Calculated properties

crystal & space group & method & hole mass (harmonic mean over directions) [m_e] \\
\hline
C$_{10}$H$_{4}$N$_{2}$S$_{2}$ & No. 14 & r2SCAN+D3(BJ) & 2.773 \\